- Ni₄Ag₃In₃ (P3̄m1, no. 164), neutral nickel monovacancy (site 2 of 2), 30-atom cell, from the pure elements: r2SCAN+rVV10 formation enthalpy -0.03 eV